AlB3N4 (space group Imm2, orthorhombic), at 2 GPa by GFN1-xTB (tight binding) → average volume per atom 10 Å3/atom
Na2LiSb3S6 (space group P2/m, monoclinic) by PET-MAD-S 1.6 (machine-learned potential) → average volume per atom 21 Å3/atom